crystal & symmetry & system & functional & lattice constant a [Å] & lattice constant c [Å] & density [g/cm³] & mean distance to the nearest neighbour [Å] & shortest distance from O to its first shell of neighbours [Å] & longest distance from O to its first shell of neighbours [Å] \\
\hline
InGaO$_3$ & R32, no. 155 & biaxially strained by +1.2% in the (0001) plane & PBE & 5.409 & 13.98 & 6.541 & 2.069 & 2.020 & 2.128 \\